Simulation summary

Task: estimate the r2SCAN+rVV10 result for a cluster of 5 Re atoms on a WS2 monolayer (lowest total energy among the structures sampled, no cluster-surface reaction) (remark: this method missed its lab check; the intact adatom is only metastable).
Answer: per-atom dissociation energy of the supported cluster into isolated adatoms 3.20 eV

Task: estimate the rev-vdW-DF2 result for a cluster of 2 Bi atoms on a MoTe2 monolayer (lowest total energy among the structures sampled, no cluster-surface reaction) (remark: the same calculation in r2SCAN+rVV10 missed its lab check).
Answer: per-atom dissociation energy of the supported cluster into isolated adatoms 1.23 eV, binding energy of one atom to the rest of the adsorbed cluster, relative to an isolated adatom (positive if bound) 2.47 eV and average binding energy per atom of the supported cluster, free-atom reference (positive = bound) 1.70 eV

Q: What does RPBE give for Mg4 cluster on Co(0001) (lowest total energy among the structures sampled, no cluster-surface reaction) (remark: the same calculation in r2SCAN+rVV10 missed its lab check; a larger cell may hold a lower, longer shape)?
A: The per-atom dissociation energy of the supported cluster into isolated adatoms is 0.04 eV, the formation energy per atom with respect to bulk metal is -0.28 eV, the average binding energy per atom of the supported cluster, free-atom reference (positive = bound) is 1.61 eV and the energy required to break up into separate 2- and 2-atom clusters on the surface is 0.13 eV.

Q: What does r2SCAN+rVV10 give for a 3-atom ruthenium cluster supported on fluorinated α-Al2O3(0001) at a bridging fluorine coverage of 15.3 nm⁻² (lowest total energy among the structures sampled, no cluster-surface reaction) (remark: this method missed its lab check; a lower structure may have been missed)?
A: The per-atom dissociation energy of the supported cluster into isolated adatoms is 2.18 eV, the binding energy of one atom to the rest of the adsorbed cluster, relative to an isolated adatom (positive if bound) is 3.74 eV, the formation energy per atom with respect to bulk metal is 4.32 eV and the average binding energy per atom of the supported cluster, free-atom reference (positive = bound) is 2.35 eV.

Task: estimate the r2SCAN+rVV10 result for a 3-atom Mn cluster on monolayer MoSe2 (lowest form found, unreacted with the surface) (remark: this method missed its lab check; rests on an intact structure that is metastable against reacting with the surface).
Answer: per-atom dissociation energy of the supported cluster into isolated adatoms 0.59 eV, binding energy of one atom to the rest of the adsorbed cluster, relative to an isolated adatom (positive if bound) 1.15 eV and average binding energy per atom of the supported cluster, free-atom reference (positive = bound) 1.47 eV

Task: estimate the PBEsol result for a 2-atom rhenium nucleus on the clean distorted cubic TaN(100) surface (lowest total energy among the structures sampled, no cluster-surface reaction) (remark: the same calculation in r2SCAN+rVV10 missed its lab check; rests on an intact structure that is metastable against reacting with the surface; a soft, vacancy-free slab, unlike the real crystal).
Answer: per-atom dissociation energy of the supported cluster into isolated adatoms 0.82 eV, binding energy of one atom to the rest of the adsorbed cluster, relative to an isolated adatom (positive if bound) 1.64 eV, formation energy per atom with respect to bulk metal 2.98 eV and average binding energy per atom of the supported cluster, free-atom reference (positive = bound) 5.81 eV

Q: What does PBEsol give for Re_2 on clean Ge(100)-p(2×2) with buckled dimers (most stable isomer identified, with any surface reaction) (remark: the same calculation in r2SCAN+rVV10 missed its lab check; an atom lies within the surface; the lowest form lies wholly beneath the top layer; it reacts with the surface, and a lower structure may well be missing)?
A: The per-atom dissociation energy of the supported cluster into isolated adatoms is -0.23 eV, the formation energy per atom with respect to bulk metal is 1.52 eV and the average binding energy per atom of the supported cluster, free-atom reference (positive = bound) is 7.27 eV.

Task: estimate the PBEsol result for the Mn_3 cluster on Mo(110) with a 1/2 ML (2×1) O overlayer in threefold hollows (most stable isomer identified, with any surface reaction) (remark: the same calculation in r2SCAN+rVV10 missed its lab check; it reacts with the surface, and a lower structure may well be missing).
Answer: per-atom dissociation energy of the supported cluster into isolated adatoms 0.87 eV and average binding energy per atom of the supported cluster, free-atom reference (positive = bound) 3.83 eV

Q: What does PBEsol give for a 4-atom Rh cluster on hydroxylated monoclinic HfO2(-111), with 2.3 terminal OH and 2.3 bridging OH per nm² (lowest form found, unreacted with the surface) (remark: the same calculation in r2SCAN+rVV10 missed its lab check; may include a change of the surface itself; rests on an intact structure that is metastable against reacting with the surface)?
A: The per-atom dissociation energy of the supported cluster into isolated adatoms is 0.84 eV and the binding energy of one atom to the rest of the adsorbed cluster, relative to an isolated adatom (positive if bound) is 2.34 eV.

Q: What does HSE06+D3(BJ)//r2SCAN+rVV10 give for a 4-atom Ti cluster on monolayer MoS2 (lowest form found, unreacted with the surface) (remark: the same calculation in r2SCAN+rVV10 missed its lab check; the intact adatom is only metastable; rests on an intact structure that is metastable against reacting with the surface)?
A: The per-atom dissociation energy of the supported cluster into isolated adatoms is 0.90 eV.

Q: What does r2SCAN+rVV10 give for Mg_5/C54-TiSi2(001) (bare) (lowest total energy among the structures sampled, no cluster-surface reaction) (remark: this method missed its lab check; rests on an intact structure that is metastable against reacting with the surface; the thin slab distorts; the surface is metastable, as it has a lower form)?
A: The per-atom dissociation energy of the supported cluster into isolated adatoms is 0.47 eV, the binding energy of one atom to the rest of the adsorbed cluster, relative to an isolated adatom (positive if bound) is 0.59 eV, the formation energy per atom with respect to bulk metal is 0.10 eV, the average binding energy per atom of the supported cluster, free-atom reference (positive = bound) is 1.71 eV and the energy required to break up into separate 3- and 2-atom clusters on the surface is 0.74 eV.

Task: estimate the PBEsol result for Mn_2/(2×2)-O/Ru(0001) (θ_O = 0.25 ML, O at hcp sites) (lowest total energy among the structures sampled, no cluster-surface reaction) (remark: the same calculation in r2SCAN+rVV10 missed its lab check; rests on an intact structure that is metastable against reacting with the surface).
Answer: per-atom dissociation energy of the supported cluster into isolated adatoms 0.22 eV, binding energy of one atom to the rest of the adsorbed cluster, relative to an isolated adatom (positive if bound) 0.45 eV and average binding energy per atom of the supported cluster, free-atom reference (positive = bound) 3.71 eV

Q: What does r2SCAN+rVV10 give for an adsorbed zinc cluster of 4 atoms on clean NiAl(110) (lowest total energy among the structures sampled, no cluster-surface reaction) (remark: this method missed its lab check; a larger cell may hold a lower, longer shape)?
A: The per-atom dissociation energy of the supported cluster into isolated adatoms is 0.08 eV, the binding energy of one atom to the rest of the adsorbed cluster, relative to an isolated adatom (positive if bound) is 0.11 eV, the formation energy per atom with respect to bulk metal is 0.09 eV, the average binding energy per atom of the supported cluster, free-atom reference (positive = bound) is 1.59 eV and the energy required to break up into separate 2- and 2-atom clusters on the surface is 0.22 eV.

Q: What does rev-vdW-DF2 give for the Ni_6 cluster on α-cristobalite SiO2(101) (2.4 OSiMe3/nm², 2.4 OH/nm²) (lowest total energy among the structures sampled, no cluster-surface reaction) (remark: the same calculation in r2SCAN+rVV10 missed its lab check; may include a change of the surface itself; an atom lies within the surface; includes the cost of raising sunken adatoms to the surface; rests on an intact structure that is metastable against reacting with the surface)?
A: The per-atom dissociation energy of the supported cluster into isolated adatoms is 1.05 eV and the binding energy of one atom to the rest of the adsorbed cluster, relative to an isolated adatom (positive if bound) is 1.54 eV.

Q: What does PBEsol give for a 4-atom Sb cluster on Si(100)-(2×1), with one H on each dimer atom (lowest form found, unreacted with the surface) (remark: the same calculation in r2SCAN+rVV10 missed its lab check; a much lower form may have been missed; rests on an intact structure that is metastable against reacting with the surface; the flat form isn't level)?
A: The per-atom dissociation energy of the supported cluster into isolated adatoms is 1.80 eV, the binding energy of one atom to the rest of the adsorbed cluster, relative to an isolated adatom (positive if bound) is 3.30 eV and the energy required to break up into separate 2- and 2-atom clusters on the surface is 3.20 eV.

Task: estimate the PBEsol result for Mg_4 on clean β-Si3N4(0001) (lowest total energy among the structures sampled, no cluster-surface reaction) (remark: the same calculation in r2SCAN+rVV10 missed its lab check; the intact adatom is only metastable; the surface is metastable, as it has a lower form).
Answer: per-atom dissociation energy of the supported cluster into isolated adatoms 0.03 eV

Q: What does PBEsol give for a 6-atom Sb cluster on bare InP(110) (lowest form found, unreacted with the surface) (remark: the same calculation in r2SCAN+rVV10 missed its lab check)?
A: The per-atom dissociation energy of the supported cluster into isolated adatoms is 0.88 eV, the binding energy of one atom to the rest of the adsorbed cluster, relative to an isolated adatom (positive if bound) is 1.41 eV, the average binding energy per atom of the supported cluster, free-atom reference (positive = bound) is 3.13 eV, the energy required to break up into separate 4- and 2-atom clusters on the surface is 1.14 eV and the energy required to break up into separate 3- and 3-atom clusters on the surface is 1.89 eV.